## 2H-MoS<sub>2</sub> (P63/mmc) substitutionally doped with fluorine to 7.7×10²⁰ cm⁻³ (2.08% of the sulfur sites), bulk layered material, dopants in the neutral charge state, periodically repeated, pristine-host r2SCAN+rVV10 cell, Cs (m) point symmetry at the dopant site, without SOC
LAK on r2SCAN+rVV10 geometries results
remark: not checked against measurements; another form is close in energy, and other methods may prefer it
separation of the K conduction valley above the conduction band edge in the pristine host: 0.040 eV
change upon doping in the energy offset of the K conduction valley from the CBM: -0.020 eV

## 2H-MoTe<sub>2</sub> (P63/mmc) substitutionally doped with germanium to 5.4×10²⁰ cm⁻³ (2.08% of the tellurium sites), ordered uncharged dopants in a bulk layered crystal, r2SCAN+rVV10-optimized lattice of the undoped material, spin-orbit effects ignored
LAK on r2SCAN+rVV10 geometries results
remark: not checked against measurements
separation of the K conduction valley above the conduction band edge in the pristine host: 0.172 eV
change upon doping in the energy offset of the K conduction valley from the CBM: -0.002 eV
undoped-host depth of the valence-band extremum at K below the valence-band edge: 0.025 eV
doping-induced change in the depth of the K valence valley below the VBM: 0.002 eV